Relaxed structures from a DFT study of Hf on W's site beside O on Se's site in free-standing monolayer 2H-WSe2

They can include metastable forms and reference structures, such as a clean host or a free molecule. Learned potentials proposed many of the starting structures, and made any amorphous part.

A slab (HfOSe71W35, charge -2), relaxed in HSE06:
108
Lattice="19.7233 0 0 -9.8616 17.0809 0 0 0 19" pbc="T T F"
Se 0 1.983 7.675
Se 3.283 1.911 7.937
Se 16.44 1.912 7.936
Se -1.663 4.774 7.91
Se 1.664 4.774 7.911
Se -8.164 16.083 7.911
Se 8.162 16.082 7.909
Se 6.573 1.902 7.985
Se 9.862 1.903 7.999
Se 13.151 1.903 7.985
Se 8.22 4.747 8.002
Se 11.503 4.748 8.001
Se 4.939 4.752 7.975
Se 14.784 4.754 7.974
Se -3.291 7.601 7.975
Se 0.001 7.617 7.95
Se 3.292 7.6 7.975
Se 6.576 7.594 8
Se 9.862 7.593 8.008
Se 13.147 7.595 8
Se -4.928 10.436 7.994
Se -1.644 10.447 7.983
Se 1.644 10.447 7.983
Se 4.928 10.435 7.994
Se 8.216 10.435 8.004
Se 11.507 10.436 8.004
Se -6.563 13.269 7.983
Se -3.283 13.283 7.988
Se 0 13.287 7.988
Se 3.283 13.283 7.988
Se 6.563 13.268 7.983
Se 9.862 13.276 7.991
Se -4.908 16.125 7.963
Se -1.636 16.131 7.987
Se 1.637 16.132 7.987
Se 4.908 16.125 7.962
W -1.556 2.853 9.507
W 1.554 2.852 9.508
W 3.307 0.006 9.598
W 16.415 0.006 9.597
Hf -0.001 0.126 9.565
W 4.906 2.853 9.624
W 14.818 2.855 9.623
W -3.278 5.694 9.619
W 0 5.697 9.577
W 3.278 5.693 9.62
W -1.64 8.541 9.631
W 1.64 8.541 9.631
W 0 11.388 9.646
W -8.205 14.21 9.636
W -4.926 14.236 9.642
W -1.641 14.234 9.649
W 1.641 14.234 9.649
W 4.926 14.236 9.641
W 8.205 14.21 9.635
W -3.284 17.078 9.64
W 3.285 17.079 9.639
W 9.862 0 9.652
W 8.211 2.847 9.656
W 11.513 2.847 9.655
W 6.568 5.693 9.654
W 9.861 5.693 9.665
W 13.155 5.695 9.653
W -4.922 8.538 9.653
W 4.922 8.537 9.653
W 8.215 8.539 9.665
W 11.508 8.54 9.665
W -6.562 11.384 9.657
W -3.283 11.386 9.65
W 3.283 11.385 9.65
W 6.562 11.383 9.657
W 9.862 11.388 9.659
O -0.002 2.006 10.529
Se 3.176 1.914 11.227
Se 16.546 1.915 11.227
Se -1.602 4.692 11.239
Se 1.602 4.691 11.238
Se 6.54 1.899 11.297
Se 9.862 1.898 11.312
Se 13.184 1.901 11.297
Se 4.903 4.736 11.293
Se 8.208 4.741 11.318
Se 11.515 4.742 11.317
Se 14.82 4.737 11.293
Se -3.268 7.574 11.297
Se 0.001 7.564 11.274
Se 3.268 7.573 11.297
Se 6.563 7.588 11.318
Se 9.862 7.592 11.325
Se 13.161 7.588 11.317
Se -4.92 10.434 11.315
Se -1.639 10.429 11.304
Se 1.639 10.429 11.304
Se 4.92 10.434 11.315
Se 8.214 10.444 11.319
Se 11.51 10.444 11.319
Se -6.57 13.291 11.309
Se -3.288 13.289 11.308
Se 0 13.284 11.309
Se 3.289 13.289 11.307
Se 6.57 13.291 11.308
Se 9.861 13.302 11.299
Se -8.191 16.147 11.301
Se -4.943 16.148 11.289
Se -1.648 16.134 11.308
Se 1.649 16.135 11.308
Se 4.943 16.149 11.289
Se 8.19 16.147 11.301

A slab (HfOSe71W35, charge +2), relaxed in rev-vdW-DF2:
108
Lattice="19.8263 0 0 -9.9132 17.1701 0 0 0 19" pbc="T T F"
Se -0.002 2.004 7.655
Se 3.311 1.924 7.908
Se 16.536 1.904 7.913
Se -1.676 4.837 7.852
Se 1.683 4.808 7.878
Se 4.969 4.777 7.94
Se 14.854 4.773 7.937
Se -3.313 7.646 7.932
Se 3.316 7.65 7.925
Se 0.001 7.669 7.904
Se -1.651 10.51 7.937
Se 1.654 10.503 7.94
Se -0.003 13.36 7.95
Se -8.198 16.165 7.945
Se -4.922 16.216 7.949
Se 4.901 16.202 7.936
Se 6.615 1.913 7.953
Se 9.909 1.917 7.963
Se 13.22 1.917 7.957
Se 8.267 4.776 7.96
Se 11.563 4.77 7.963
Se 6.617 7.63 7.957
Se 9.911 7.631 7.97
Se 13.213 7.636 7.952
Se -4.955 10.488 7.957
Se 4.951 10.484 7.959
Se 8.265 10.494 7.97
Se 11.563 10.49 7.968
Se -6.572 13.325 7.951
Se 6.571 13.316 7.951
Se -3.289 13.353 7.952
Se 3.292 13.354 7.958
Se 9.906 13.374 7.979
Se -1.639 16.222 7.95
Se 1.639 16.22 7.956
Se 8.189 16.173 7.971
W -1.569 2.932 9.483
W 1.575 2.872 9.502
W 3.329 0.021 9.609
W 6.629 0.003 9.635
W 9.913 0.005 9.644
W 13.204 0.009 9.637
Hf 0.027 0.172 9.633
W 4.938 2.866 9.619
W 8.253 2.873 9.645
W 11.568 2.86 9.645
W 14.916 2.86 9.616
W -3.301 5.719 9.598
W 0.001 5.735 9.554
W 3.302 5.743 9.602
W 6.608 5.723 9.639
W 13.221 5.733 9.637
W -4.954 8.578 9.635
W -1.65 8.597 9.61
W 1.653 8.585 9.611
W 4.954 8.574 9.637
W 11.571 8.581 9.65
W -6.604 11.438 9.646
W -3.297 11.444 9.635
W 0.002 11.447 9.629
W 3.294 11.445 9.638
W 6.6 11.43 9.65
W -8.2 14.266 9.644
W -4.936 14.304 9.638
W -1.647 14.317 9.638
W 1.64 14.309 9.64
W 4.947 14.308 9.642
W 8.186 14.266 9.649
W 6.534 17.151 9.618
W 9.915 5.722 9.65
W 8.255 8.589 9.651
W 9.917 11.46 9.654
O -0.028 2.042 10.513
Se 16.651 1.928 11.243
Se 1.617 4.737 11.237
Se -1.612 4.754 11.247
Se 3.202 1.945 11.261
Se 6.585 1.915 11.317
Se 9.909 1.915 11.329
Se 13.25 1.922 11.312
Se 4.931 4.771 11.301
Se 8.256 4.774 11.333
Se 11.576 4.769 11.327
Se 14.894 4.769 11.299
Se -3.285 7.617 11.298
Se -0.001 7.615 11.276
Se 3.287 7.623 11.309
Se 6.602 7.624 11.33
Se 9.912 7.63 11.332
Se 13.229 7.629 11.331
Se -4.943 10.48 11.322
Se -1.645 10.486 11.313
Se 1.645 10.479 11.313
Se 4.938 10.476 11.325
Se 8.261 10.493 11.335
Se 11.57 10.489 11.333
Se -6.565 13.332 11.337
Se -0.005 13.349 11.322
Se 6.564 13.321 11.345
Se -3.289 13.351 11.324
Se 3.29 13.352 11.323
Se 9.91 13.379 11.32
Se -8.197 16.198 11.304
Se -4.941 16.232 11.307
Se -1.647 16.221 11.33
Se 1.645 16.219 11.326
Se 4.915 16.218 11.33
Se 8.192 16.208 11.295

A slab (HfOSe71W35, charge +1, net moment 1 μB), relaxed in rev-vdW-DF2:
108
Lattice="19.8263 0 0 -9.9132 17.1701 0 0 0 19" pbc="T T F"
Se -0.003 2.002 7.658
Se 3.307 1.923 7.912
Se 16.528 1.913 7.918
Se -1.677 4.825 7.868
Se 1.68 4.81 7.882
Se 4.97 4.776 7.947
Se 14.855 4.774 7.945
Se -3.313 7.645 7.938
Se 3.314 7.647 7.935
Se 0 7.666 7.913
Se -1.652 10.506 7.945
Se 1.653 10.503 7.946
Se -8.194 16.169 7.95
Se 4.905 16.206 7.943
Se 6.612 1.914 7.96
Se 9.91 1.916 7.971
Se 13.217 1.916 7.962
Se 8.266 4.774 7.967
Se 11.562 4.771 7.969
Se 6.615 7.631 7.962
Se 9.912 7.631 7.975
Se 13.213 7.634 7.96
Se -4.953 10.486 7.962
Se 4.95 10.484 7.963
Se 8.264 10.493 7.973
Se 11.563 10.491 7.971
Se -6.571 13.323 7.953
Se 6.569 13.318 7.952
Se -3.289 13.353 7.958
Se -0.002 13.359 7.957
Se 3.29 13.353 7.961
Se 9.909 13.376 7.981
Se -4.917 16.214 7.951
Se -1.639 16.221 7.957
Se 1.638 16.22 7.96
Se 8.187 16.172 7.962
W -1.572 2.912 9.496
W 1.579 2.88 9.505
W 3.337 0.014 9.611
W 6.628 0.004 9.64
W 9.913 0.004 9.649
W 13.2 0.005 9.641
Hf 0.01 0.177 9.625
W 4.932 2.865 9.624
W 14.905 2.864 9.622
W -3.301 5.725 9.606
W -0.001 5.734 9.562
W 3.3 5.736 9.608
W 6.609 5.725 9.644
W 13.22 5.73 9.643
W -4.953 8.577 9.64
W -1.651 8.592 9.616
W 1.652 8.587 9.617
W 4.953 8.575 9.641
W -6.602 11.436 9.649
W -3.296 11.445 9.64
W 0.001 11.447 9.634
W 3.295 11.445 9.641
W -8.195 14.271 9.644
W -4.937 14.304 9.641
W -1.647 14.315 9.643
W 1.642 14.312 9.644
W 4.943 14.306 9.643
W 8.188 14.268 9.646
W 6.547 17.163 9.615
W 8.253 2.87 9.651
W 11.57 2.863 9.651
W 9.914 5.722 9.655
W 8.255 8.587 9.654
W 11.57 8.584 9.653
W 6.599 11.433 9.65
W 9.916 11.46 9.655
O -0.015 2.035 10.521
Se 1.615 4.737 11.244
Se 3.197 1.941 11.262
Se 6.582 1.915 11.32
Se 9.911 1.914 11.332
Se 13.247 1.919 11.317
Se 16.641 1.933 11.251
Se -1.614 4.746 11.251
Se 4.932 4.77 11.305
Se 8.254 4.773 11.336
Se 11.574 4.77 11.333
Se 14.893 4.769 11.305
Se -3.286 7.618 11.305
Se -0.001 7.613 11.281
Se 3.287 7.621 11.311
Se 6.6 7.626 11.332
Se 9.912 7.631 11.335
Se 13.227 7.629 11.333
Se -4.943 10.48 11.325
Se -1.645 10.484 11.316
Se 1.645 10.481 11.316
Se 4.94 10.478 11.327
Se 8.26 10.495 11.334
Se 11.568 10.492 11.334
Se -6.567 13.33 11.338
Se -0.003 13.35 11.325
Se 6.565 13.325 11.342
Se -3.29 13.351 11.327
Se 3.29 13.352 11.325
Se 9.911 13.383 11.316
Se -8.199 16.203 11.296
Se -4.938 16.23 11.312
Se -1.647 16.22 11.333
Se 1.646 16.219 11.331
Se 4.924 16.222 11.324
Se 8.193 16.207 11.292

A slab (HfOSe71W35), relaxed in rev-vdW-DF2:
108
Lattice="19.8263 0 0 -9.9132 17.1701 0 0 0 19" pbc="T T F"
Se 0 2.003 7.656
Se 3.306 1.919 7.921
Se 16.52 1.919 7.921
Se -1.678 4.812 7.887
Se 1.678 4.812 7.887
Se -3.312 7.645 7.946
Se 3.312 7.645 7.946
Se 0 7.666 7.921
Se 6.611 1.914 7.971
Se 9.913 1.916 7.982
Se 13.216 1.914 7.971
Se 4.97 4.776 7.955
Se 8.265 4.772 7.978
Se 11.561 4.772 7.978
Se 14.856 4.776 7.955
Se 6.614 7.633 7.973
Se 9.913 7.631 7.985
Se 13.213 7.633 7.973
Se -4.95 10.485 7.972
Se -1.652 10.504 7.956
Se 1.652 10.504 7.956
Se 4.95 10.485 7.972
Se 8.263 10.493 7.981
Se 11.563 10.493 7.981
Se -6.568 13.32 7.961
Se 6.568 13.32 7.961
Se -3.289 13.353 7.968
Se 0 13.359 7.968
Se 3.289 13.353 7.968
Se 9.913 13.376 7.989
Se -8.187 16.169 7.958
Se -4.91 16.21 7.956
Se -1.638 16.22 7.967
Se 1.638 16.22 7.967
Se 4.91 16.21 7.956
Se 8.187 16.168 7.957
W -1.575 2.885 9.507
W 1.576 2.885 9.507
W 3.348 0.008 9.616
W 6.63 0.002 9.648
W 13.197 0.002 9.648
W 16.478 0.007 9.616
Hf 0 0.175 9.617
W 4.928 2.867 9.63
W 14.898 2.867 9.63
W -3.301 5.73 9.616
W 0 5.736 9.569
W 3.301 5.73 9.616
W -4.951 8.578 9.649
W -1.651 8.588 9.625
W 1.651 8.588 9.625
W 4.951 8.578 9.649
W -3.296 11.445 9.649
W 0 11.446 9.644
W 3.296 11.445 9.649
W -8.192 14.273 9.649
W -4.938 14.304 9.649
W 4.938 14.304 9.649
W 8.191 14.273 9.649
W 9.913 0.002 9.658
W 8.254 2.867 9.659
W 11.572 2.867 9.659
W 6.608 5.726 9.652
W 9.913 5.723 9.664
W 13.219 5.726 9.652
W 8.257 8.586 9.662
W 11.569 8.586 9.662
W -6.598 11.433 9.657
W 6.598 11.433 9.657
W 9.913 11.461 9.661
W -1.645 14.313 9.653
W 1.645 14.313 9.653
O 0 2.028 10.521
Se 3.194 1.937 11.263
Se 6.58 1.916 11.324
Se 9.913 1.914 11.338
Se 13.247 1.916 11.324
Se 16.632 1.936 11.263
Se -1.614 4.736 11.25
Se 1.614 4.736 11.25
Se 4.933 4.769 11.313
Se 8.253 4.771 11.341
Se 11.573 4.771 11.341
Se 14.894 4.769 11.313
Se -3.286 7.618 11.316
Se 0 7.612 11.29
Se 3.286 7.618 11.315
Se 6.599 7.628 11.338
Se 9.913 7.632 11.342
Se 13.227 7.628 11.338
Se -4.941 10.48 11.334
Se -1.645 10.482 11.323
Se 1.645 10.481 11.323
Se 4.941 10.48 11.334
Se 8.259 10.496 11.34
Se 11.567 10.495 11.341
Se -6.567 13.329 11.344
Se 0 13.35 11.332
Se 6.567 13.329 11.344
Se -3.291 13.352 11.334
Se 3.291 13.352 11.333
Se 9.913 13.386 11.318
Se -8.198 16.208 11.292
Se -4.934 16.228 11.321
Se -1.646 16.219 11.34
Se 1.646 16.219 11.34
Se 4.934 16.228 11.321
Se 8.198 16.208 11.292

A slab (HfOSe71W35, charge -1, net moment 1 μB), relaxed in rev-vdW-DF2:
108
Lattice="19.8263 0 0 -9.9132 17.1701 0 0 0 19" pbc="T T F"
Se 0 1.998 7.657
Se 3.302 1.919 7.919
Se 16.524 1.919 7.92
Se -1.675 4.806 7.889
Se 1.675 4.806 7.889
Se 0 7.661 7.927
Se -8.2 16.169 7.927
Se -4.924 16.21 7.95
Se 8.199 16.169 7.928
Se 6.608 1.913 7.968
Se 9.914 1.913 7.981
Se 13.219 1.913 7.969
Se 4.966 4.775 7.955
Se 8.263 4.771 7.98
Se 11.563 4.771 7.981
Se 14.86 4.775 7.956
Se -3.31 7.642 7.952
Se 3.31 7.642 7.952
Se 6.612 7.633 7.977
Se 9.913 7.631 7.986
Se 13.215 7.633 7.977
Se -4.951 10.487 7.973
Se -1.652 10.503 7.961
Se 1.652 10.503 7.961
Se 4.951 10.487 7.973
Se 8.261 10.492 7.983
Se 11.565 10.492 7.982
Se -6.581 13.328 7.962
Se 6.581 13.328 7.962
Se -3.294 13.353 7.969
Se 0 13.358 7.969
Se 3.294 13.353 7.97
Se 9.913 13.362 7.984
Se -1.642 16.218 7.968
Se 1.642 16.218 7.969
Se 4.924 16.21 7.951
W -1.567 2.876 9.509
W 1.567 2.876 9.508
W 3.333 0.006 9.607
W 6.619 0 9.644
W 13.207 0 9.645
W 16.493 0.006 9.608
Hf 0 0.156 9.591
W 4.929 2.866 9.628
W 14.897 2.867 9.629
W -3.297 5.727 9.62
W 0 5.731 9.574
W 3.297 5.727 9.619
W -1.65 8.587 9.63
W 1.65 8.586 9.63
W 0 11.447 9.646
W -8.214 14.281 9.643
W -4.945 14.307 9.646
W 4.945 14.307 9.647
W 8.214 14.281 9.643
W 9.913 0.001 9.656
W 8.253 2.863 9.658
W 11.573 2.863 9.658
W 6.604 5.724 9.653
W 9.913 5.722 9.664
W 13.222 5.724 9.654
W -4.948 8.58 9.652
W 4.949 8.58 9.652
W 8.258 8.585 9.663
W 11.568 8.585 9.664
W -6.597 11.438 9.657
W -3.298 11.445 9.651
W 3.298 11.445 9.651
W 6.597 11.438 9.658
W 9.913 11.452 9.66
W -1.647 14.311 9.651
W 1.647 14.311 9.652
O 0 2.022 10.535
Se 3.191 1.93 11.256
Se 6.576 1.912 11.321
Se 9.913 1.91 11.336
Se 13.25 1.913 11.322
Se 16.635 1.93 11.257
Se -1.612 4.725 11.257
Se 1.612 4.725 11.256
Se 4.93 4.764 11.314
Se 8.252 4.768 11.339
Se 11.574 4.768 11.34
Se 14.896 4.764 11.314
Se -3.286 7.616 11.318
Se 0 7.607 11.293
Se 3.286 7.616 11.318
Se 6.598 7.627 11.337
Se 9.913 7.631 11.343
Se 13.228 7.628 11.338
Se -4.943 10.484 11.335
Se -1.646 10.483 11.324
Se 1.646 10.483 11.324
Se 4.943 10.484 11.335
Se 8.258 10.497 11.34
Se 11.568 10.497 11.34
Se -6.584 13.344 11.338
Se 6.584 13.344 11.339
Se -3.298 13.356 11.331
Se 0 13.351 11.332
Se 3.298 13.355 11.331
Se 9.913 13.379 11.317
Se -8.22 16.221 11.305
Se -4.953 16.23 11.316
Se -1.653 16.219 11.334
Se 1.652 16.219 11.335
Se 4.953 16.23 11.316
Se 8.22 16.221 11.305

A slab (HfOSe71W35, charge -2), relaxed in rev-vdW-DF2:
108
Lattice="19.8263 0 0 -9.9132 17.1701 0 0 0 19" pbc="T T F"
Se -0.003 1.985 7.656
Se 3.296 1.92 7.916
Se 16.53 1.921 7.921
Se -1.671 4.799 7.893
Se 1.67 4.799 7.891
Se -0.001 7.657 7.932
Se -8.215 16.17 7.89
Se -4.936 16.208 7.939
Se 4.935 16.21 7.945
Se 8.209 16.17 7.892
Se 6.606 1.911 7.963
Se 9.915 1.912 7.979
Se 13.223 1.913 7.968
Se 4.962 4.776 7.953
Se 8.263 4.771 7.981
Se 11.565 4.771 7.983
Se 14.865 4.777 7.959
Se -3.308 7.64 7.958
Se 3.308 7.641 7.954
Se 6.61 7.634 7.979
Se 9.914 7.632 7.988
Se 13.217 7.634 7.981
Se -4.953 10.49 7.975
Se -1.653 10.502 7.964
Se 1.652 10.502 7.963
Se 4.953 10.492 7.973
Se 8.259 10.491 7.983
Se 11.567 10.491 7.983
Se -6.598 13.338 7.961
Se 6.597 13.339 7.962
Se 9.912 13.348 7.97
Se -3.299 13.352 7.967
Se 0.001 13.357 7.968
Se 3.299 13.353 7.969
Se -1.645 16.216 7.967
Se 1.647 16.217 7.969
W -1.557 2.868 9.512
W 1.556 2.866 9.508
W 3.32 0 9.594
W 16.506 0.002 9.6
Hf -0.001 0.124 9.562
W 4.929 2.866 9.621
W 14.898 2.867 9.628
W -3.292 5.724 9.625
W 0 5.727 9.579
W 3.294 5.724 9.619
W -1.648 8.586 9.633
W 1.649 8.586 9.632
W 0 11.448 9.646
W -8.246 14.29 9.633
W -4.952 14.31 9.64
W -1.649 14.308 9.649
W 1.65 14.309 9.65
W 4.952 14.31 9.642
W 8.244 14.29 9.634
W -3.304 17.166 9.638
W 3.304 17.168 9.642
W 9.913 -0.001 9.653
W 8.252 2.86 9.654
W 11.574 2.86 9.657
W 6.601 5.723 9.652
W 9.913 5.722 9.665
W 13.225 5.724 9.656
W -4.947 8.583 9.655
W 4.947 8.583 9.652
W 8.257 8.585 9.664
W 11.569 8.585 9.665
W -6.597 11.445 9.656
W -3.299 11.446 9.651
W 3.299 11.446 9.651
W 6.596 11.446 9.656
W 9.913 11.449 9.657
O -0.001 2.013 10.547
Se 3.189 1.921 11.243
Se 6.571 1.908 11.315
Se 9.912 1.907 11.333
Se 13.254 1.909 11.32
Se 16.638 1.922 11.251
Se -1.609 4.717 11.264
Se 1.612 4.715 11.26
Se 4.928 4.759 11.311
Se 8.25 4.765 11.336
Se 11.575 4.766 11.338
Se 14.899 4.762 11.316
Se -3.284 7.615 11.32
Se 0.001 7.604 11.296
Se 3.286 7.613 11.317
Se 6.597 7.627 11.336
Se 9.912 7.632 11.344
Se 13.229 7.629 11.339
Se -4.947 10.491 11.336
Se -1.647 10.485 11.325
Se 1.647 10.484 11.324
Se 4.946 10.49 11.335
Se 8.257 10.5 11.338
Se 11.569 10.501 11.339
Se -6.605 13.363 11.328
Se -3.306 13.36 11.327
Se 0 13.354 11.33
Se 3.306 13.359 11.328
Se 6.604 13.361 11.33
Se 9.913 13.375 11.317
Se -8.243 16.237 11.315
Se -4.972 16.232 11.308
Se -1.659 16.219 11.327
Se 1.657 16.219 11.329
Se 4.971 16.232 11.311
Se 8.243 16.236 11.318
